Simulation summary

1. CdHgSnSiP4 (Ama2): PBE0 (remark: doubtful: it includes the strain energy of another functional's geometry) ΔH_mix relative to Hg2SnSiP4 (Ama2) and Cd2SnSiP4 (Ama2) -2.368 meV atom⁻¹